Computed values

Q: What does r²SCAN give for an O atom (neighbours In at 2.12 Å (which has 5 O), In at 2.22 Å (5 O), In at 2.24 Å (6 O), In at 2.36 Å (4 O); 3.19 Å from the defect) at an O vacancy (charge +1; the missing O was bonded to 1 In and 2 Ga; nearest metals Ga at 1.8 Å, In at 1.9 Å, Ga at 2.8 Å, Ga at 3.2 Å and Ga at 3.6 Å) in amorphous In-Ga-Zn-O (In:Ga:Zn = 2:3:1) (remark: not checked against measurements; a learned potential made the glass; this form is never the stable one in HSE06)?
A: The ¹⁷O isotropic hyperfine coupling constant is -43.0 MHz, the smallest-magnitude principal value of the ¹⁷O hyperfine tensor is -31.5 MHz, the ¹⁷O hyperfine tensor eigenvalue of second-largest magnitude is -31.7 MHz and the largest-magnitude principal component of the oxygen-17 hyperfine interaction is -65.8 MHz.